crystal; case; theory; remark; 250 °C desorption rate constant of the gaseous product, as log10(k/s⁻¹); log10 of the reaction probability per surface collision at 250 °C
amorphous SiO2 with 4.1 OH per nm², carrying the product of O-H* + Mo(NtBu)2(NMe2)2 → O-Mo(NtBu)2(NMe2)* + HNMe2; reaction Mo(NtBu)2(NMe2)* + H2 → MoH(NtBu)2* + HNMe2, 1.45 nm² cell, gas at 10 Pa; transition-state theory on r2SCAN+rVV10; "not checked against measurements; one patch of a glass that a learned potential made; the slab has a lower form"; 8.7; -14.2